crystal  symmetry  method  remark  result
AlGaTa4  P4/mcc  DFT (r2SCAN)  -  interband imaginary permittivity ε″ at 0.5 eV 37; interband imaginary permittivity ε″ at 0.75 eV 30; interband imaginary permittivity ε″ at 1 eV 25; interband imaginary permittivity ε″ at 1.25 eV 24; interband imaginary permittivity ε″ at 1.5 eV 26; interband imaginary permittivity ε″ at 2 eV 23
CrAlO2Cl2  Pmm2  r2SCAN+U+rVV10  -  magnetic moment per atom 0.0 Bohr magnetons per atom
IrSe2Br12  C2/m  r2SCAN+rVV10  -  average Bader volume of Ir 15.5 Å^3; average Bader volume of Se 16.9 Å^3; average Bader volume of Br 33.7 Å^3
CsKMgBr4  P21/m  r2SCAN+rVV10 shifted to the HSE06 gap  -  refractive index in the long-wavelength limit 1.67; high-frequency relative permittivity 2.79; n at 589 nm 1.70; Δn(λ → ∞) 0.014; optical anisotropy Δn (589 nm) 0.015; constringence 38
Na3PrB2O6  P21/c  DFT (r2SCAN)  -  closest B–O contact distance 1.36 Å; closest Na–O contact distance 2.24 Å; closest Pr–O contact distance 2.41 Å
Ga2Mn2S5  P-3m1  DFT (r2SCAN)  -  mean Mn spin moment together with the spin it induces in its surroundings 4.88 Bohr magnetons
RuAlInO6  P-31c  DFT (r2SCAN)  -  Drude plasma energy ħΩ_p 1.37 eV; RMS Fermi velocity 1.60 ×10⁵ m/s; product of resistivity and mean free path 43.9 ×10⁻¹⁶ Ω m²; lowest plasma frequency ω_p 1.22 eV; largest principal plasma frequency 1.63 eV; product of resistivity and electron mean free path along the most favourable axis 33.5 ×10⁻¹⁶ Ω m²
GeB2S4  Cccm  DFT (r2SCAN)  -  rate of change of the band gap with pressure 17.6 meV/GPa; theoretical hydrostatic deformation potential of the gap (dE_g/dlnV) -0.97 eV; bulk modulus (K) 55.0 GPa
Ba5Ag2AuO  Cmc21  DFT (r2SCAN)  -  EFG V_zz (O) -0.89 ×10²¹ V/m²; η of the EFG at O 0.09; modulus of the oxygen nuclear quadrupole coupling e²Qq/h 0.548 MHz; highest ν_NQR(O) 0.164 MHz
Hg2KRbBr6  R3  hybrid DFT (HSE06)  -  theoretical band-gap energy 0.8 eV
AuGe2Te2  C2/c  r2SCAN+rVV10  -  ratio of absorption cross-section to particle volume for a small sphere suspended in water at wavelengths of 400 to 700 nm 12 μm²/μm³; ratio of absorption cross-section to particle volume for a small sphere suspended in water at wavelengths of 700 to 1350 nm 5.6 μm²/μm³
RuSm3  Pnma  DFT (r2SCAN)  metallic, and in good metals electrons carry most of the heat  K/μ 2.63; longitudinal acoustic velocity 3.16 km/s; transverse speed of sound 1.59 km/s; average sound velocity 1.78 km/s; Debye temperature (Θ_D) 174 K; theoretical minimum κ_L 0.38 W/m·K
Cu4SrGe2  Cmmm  DFT (r2SCAN)  -  interband imaginary permittivity ε″ at 3 eV 9.3; interband imaginary permittivity ε″ at 5 eV 7.3
Ag3Li4RbCl12  Im-3  DFT (r2SCAN)  -  Drude plasma energy ħΩ_p 0.29 eV; RMS Fermi velocity 0.25 ×10⁵ m/s; product of resistivity and mean free path 156 ×10⁻¹⁶ Ω m²; spin polarisation of the current 100 %
ZnMg4  I4/m  DFT (r2SCAN)  -  reflectance at 450 nm 91 %; reflectance at 550 nm 92 %; reflectance at 633 nm 91 %; reflectance at 650 nm 91 %
Tb2TeSe2  Immm  r2SCAN+rVV10  -  c-axis hole mass m_h,c 0.35 m_0; m_h* along a 0.43 m_0; hole eff. mass (b direction) 1.6 m_0